Calculated properties

Bi2Hf3Ti4 (C2/m) / r²SCAN / Bi 6p orbital occupancy per atom 3.6 / DOS-weighted average of E − E_F over occupied Bi 6p states -3.88 eV
AuCa3In3Si2 (P-62m) / r²SCAN / Au 5d orbital occupancy per atom 9.6 / DOS-weighted average of E − E_F over occupied Au 5d states -5.22 eV / In 5s orbital occupancy per atom 1.2 / DOS-weighted average of E − E_F over occupied In 5s states -6.11 eV / In 5p orbital occupancy per atom 2.5 / DOS-weighted average of E − E_F over occupied In 5p states -3.34 eV
GaPd2Sr5 (I4/mcm) / r²SCAN / Pd 4d orbital occupancy per atom 9.7 / DOS-weighted average of E − E_F over occupied Pd 4d states -2.76 eV / Ga 4s orbital occupancy per atom 1.7 / DOS-weighted average of E − E_F over occupied Ga 4s states -5.54 eV / Ga 4p orbital occupancy per atom 3.4 / DOS-weighted average of E − E_F over occupied Ga 4p states -0.81 eV
Mn3Ni5 (Cmmm) / r²SCAN / Mn 3d orbital occupancy per atom 5.6 / DOS-weighted average of E − E_F over occupied Mn 3d states -3.07 eV / Ni 3d orbital occupancy per atom 8.8 / DOS-weighted average of E − E_F over occupied Ni 3d states -2.10 eV
H6IrNaSr (F-43m) / r²SCAN / Ir 5d orbital occupancy per atom 8.2 / VBM-referenced center of mass of the occupied Ir 5d partial DOS -0.99 eV / H 1s orbital occupancy per atom 1.3 / VBM-referenced center of mass of the occupied H 1s partial DOS -2.08 eV
Sr2La4Mg2RuO12 (I4/mmm) / r²SCAN / O 2p orbital occupancy per atom 5.0 / DOS-weighted average of E − E_F over occupied O 2p states -2.83 eV
Br6Cs2HgNb (R-3m) / r²SCAN+rVV10 / Cs 5p orbital occupancy per atom 6.0 / VBM-referenced center of mass of the occupied Cs 5p partial DOS -8.55 eV / Hg 5d orbital occupancy per atom 10 / VBM-referenced center of mass of the occupied Hg 5d partial DOS -5.22 eV / Nb 4d orbital occupancy per atom 3.7 / Br 4p orbital occupancy per atom 5.4
Ba2Ce(CO3)3F (P21/m) / r²SCAN+U / Ba 5p orbital occupancy per atom 6.0 / VBM-referenced center of mass of the occupied Ba 5p partial DOS -12.40 eV / Ce 5d orbital occupancy per atom 1.1 / VBM-referenced center of mass of the occupied Ce 5d partial DOS -5.57 eV / Ce 4f orbital occupancy per atom 1.2 / VBM-referenced center of mass of the occupied Ce 4f partial DOS -0.17 eV
CsHKP (P3m1) / r²SCAN+rVV10 / Cs 5p orbital occupancy per atom 6.0 / VBM-referenced center of mass of the occupied Cs 5p partial DOS -9.33 eV / K 3p orbital occupancy per atom 6.0 / VBM-referenced center of mass of the occupied K 3p partial DOS -14.64 eV / P 3p orbital occupancy per atom 4.5 / VBM-referenced center of mass of the occupied P 3p partial DOS -0.91 eV
PdPt14Sb (Cmmm) / r²SCAN / Pd 4d orbital occupancy per atom 9.3 / DOS-weighted average of E − E_F over occupied Pd 4d states -3.01 eV / Pt 5d orbital occupancy per atom 8.9 / DOS-weighted average of E − E_F over occupied Pt 5d states -3.31 eV / Sb 5s orbital occupancy per atom 1.6 / DOS-weighted average of E − E_F over occupied Sb 5s states -10.41 eV
FeNb3Se10 (Pm) / r²SCAN+rVV10 / Fe 3d orbital occupancy per atom 6.5 / DOS-weighted average of E − E_F over occupied Fe 3d states -2.89 eV / Nb 4d orbital occupancy per atom 4.1 / Se 4p orbital occupancy per atom 4.3 / DOS-weighted average of E − E_F over occupied Se 4p states -3.59 eV
O9Se3Sr2Zn (P-1) / r²SCAN / Zn 3d orbital occupancy per atom 9.9 / VBM-referenced center of mass of the occupied Zn 3d partial DOS -4.26 eV / Se 4p orbital occupancy per atom 2.1 / VBM-referenced center of mass of the occupied Se 4p partial DOS -4.78 eV / O 2p orbital occupancy per atom 5.0 / VBM-referenced center of mass of the occupied O 2p partial DOS -2.57 eV
In3Sc2Ti (Cmmm) / r²SCAN / Sc 3d orbital occupancy per atom 1.9 / DOS-weighted average of E − E_F over occupied Sc 3d states -1.46 eV / Ti 3d orbital occupancy per atom 2.9 / DOS-weighted average of E − E_F over occupied Ti 3d states -1.43 eV / In 5s orbital occupancy per atom 1.1 / DOS-weighted average of E − E_F over occupied In 5s states -6.04 eV
B7FMg3O13 boracite / r²SCAN / B 2p orbital occupancy per atom 1.1 / VBM-referenced center of mass of the occupied B 2p partial DOS -5.50 eV / O 2p orbital occupancy per atom 5.0 / VBM-referenced center of mass of the occupied O 2p partial DOS -3.27 eV / F 2p orbital occupancy per atom 5.8 / VBM-referenced center of mass of the occupied F 2p partial DOS -3.98 eV
Ag(C6H6N4)(PF6) (P-1) / r²SCAN+rVV10 / N 2p orbital occupancy per atom 3.4 / VBM-referenced center of mass of the occupied N 2p partial DOS -6.05 eV / H 1s orbital occupancy per atom 0.6 / VBM-referenced center of mass of the occupied H 1s partial DOS -7.79 eV / F 2p orbital occupancy per atom 5.6 / VBM-referenced center of mass of the occupied F 2p partial DOS -5.74 eV
ordered Ta0.5Nb2.5Pt (P-4m2) / r²SCAN / Ta 5d orbital occupancy per atom 3.9 / DOS-weighted average of E − E_F over occupied Ta 5d states -2.55 eV / Nb 4d orbital occupancy per atom 4.2 / DOS-weighted average of E − E_F over occupied Nb 4d states -2.41 eV / Pt 5d orbital occupancy per atom 8.7 / DOS-weighted average of E − E_F over occupied Pt 5d states -4.49 eV
Pd3RhTe8 (C2/m) / r²SCAN+rVV10 / Te 5p orbital occupancy per atom 4.1 / DOS-weighted average of E − E_F over occupied Te 5p states -3.43 eV
Ba2CoKO4 (I4/mmm) / r²SCAN+U / O 2p orbital occupancy per atom 5.2 / VBM-referenced center of mass of the occupied O 2p partial DOS -2.08 eV
Ag4Ba2Sr3 (P21/c) / r²SCAN / Ba 5p orbital occupancy per atom 6.0 / DOS-weighted average of E − E_F over occupied Ba 5p states -14.54 eV / Ag 4d orbital occupancy per atom 9.9 / DOS-weighted average of E − E_F over occupied Ag 4d states -5.00 eV
ClF6O2Ru (P2/c) / r²SCAN+rVV10 / F 2p orbital occupancy per atom 5.5 / VBM-referenced center of mass of the occupied F 2p partial DOS -2.96 eV
NaCu4O(PO4)2Cl (P21/c) / r²SCAN+U / Cu 3d orbital occupancy per atom 9.2 / VBM-referenced center of mass of the occupied Cu 3d partial DOS -3.24 eV / P 3p orbital occupancy per atom 1.1 / VBM-referenced center of mass of the occupied P 3p partial DOS -5.37 eV / O 2p orbital occupancy per atom 5.1 / VBM-referenced center of mass of the occupied O 2p partial DOS -3.23 eV
Ag3F6I2Sn (C2/m) / r²SCAN / I 5p orbital occupancy per atom 5.2 / DOS-weighted average of E − E_F over occupied I 5p states -2.10 eV / F 2p orbital occupancy per atom 5.6 / DOS-weighted average of E − E_F over occupied F 2p states -3.81 eV
RhSiY (Pnma) / r²SCAN / Y 4d orbital occupancy per atom 2.1 / DOS-weighted average of E − E_F over occupied Y 4d states -2.58 eV / Rh 4d orbital occupancy per atom 8.3 / DOS-weighted average of E − E_F over occupied Rh 4d states -2.95 eV / Si 3p orbital occupancy per atom 2.9 / DOS-weighted average of E − E_F over occupied Si 3p states -3.20 eV
Ce3K4LiSe8 (R-3m) / r²SCAN+rVV10 / K 3p orbital occupancy per atom 6.0 / DOS-weighted average of E − E_F over occupied K 3p states -13.71 eV / Ce 5d orbital occupancy per atom 2.0 / Ce 4f orbital occupancy per atom 1.0 / DOS-weighted average of E − E_F over occupied Ce 4f states -1.00 eV / Se 4p orbital occupancy per atom 4.8
C20H10CoN12 (P-1) / r²SCAN+rVV10 / Co 3d orbital occupancy per atom 7.2 / VBM-referenced center of mass of the occupied Co 3d partial DOS -2.07 eV / C 2p orbital occupancy per atom 2.7 / VBM-referenced center of mass of the occupied C 2p partial DOS -5.58 eV / N 2p orbital occupancy per atom 3.4 / VBM-referenced center of mass of the occupied N 2p partial DOS -4.93 eV
Cs2F5Yb (C2/m) / r²SCAN / F 2p orbital occupancy per atom 5.7 / VBM-referenced center of mass of the occupied F 2p partial DOS -2.75 eV
SrCe2Se4 (I-42d) / r²SCAN+rVV10 / Ce 5d orbital occupancy per atom 1.8 / Ce 4f orbital occupancy per atom 1.2 / VBM-referenced center of mass of the occupied Ce 4f partial DOS -0.20 eV / Se 4p orbital occupancy per atom 4.8 / VBM-referenced center of mass of the occupied Se 4p partial DOS -2.74 eV
Mn4NiO8 (C2/m) / r²SCAN+U / Ni 3d orbital occupancy per atom 8.2 / DOS-weighted average of E − E_F over occupied Ni 3d states -3.36 eV / Mn 3d orbital occupancy per atom 4.9 / DOS-weighted average of E − E_F over occupied Mn 3d states -4.41 eV / O 2p orbital occupancy per atom 5.0 / DOS-weighted average of E − E_F over occupied O 2p states -4.04 eV
AgAsCdO4 (Fdd2) / r²SCAN / Ag 4d orbital occupancy per atom 9.9 / VBM-referenced center of mass of the occupied Ag 4d partial DOS -1.58 eV / Cd 4d orbital occupancy per atom 9.9 / VBM-referenced center of mass of the occupied Cd 4d partial DOS -7.17 eV / As 4s orbital occupancy per atom 0.5 / VBM-referenced center of mass of the occupied As 4s partial DOS -9.41 eV
Mg3(AsO4)2·8H2O (C2/m) / r²SCAN+rVV10 / H 1s orbital occupancy per atom 0.4 / VBM-referenced center of mass of the occupied H 1s partial DOS -6.61 eV / As 4s orbital occupancy per atom 0.5 / VBM-referenced center of mass of the occupied As 4s partial DOS -7.80 eV / As 4p orbital occupancy per atom 1.2 / VBM-referenced center of mass of the occupied As 4p partial DOS -4.07 eV
Sr2Pd3AgSn4 (P-4m2) / r²SCAN / Sn 5p orbital occupancy per atom 3.0 / DOS-weighted average of E − E_F over occupied Sn 5p states -2.63 eV
CaMgZnGa (F-43m) / r²SCAN / Zn 3d orbital occupancy per atom 10 / DOS-weighted average of E − E_F over occupied Zn 3d states -7.51 eV / Ga 4s orbital occupancy per atom 1.6 / DOS-weighted average of E − E_F over occupied Ga 4s states -6.15 eV / Ga 4p orbital occupancy per atom 3.5 / DOS-weighted average of E − E_F over occupied Ga 4p states -2.00 eV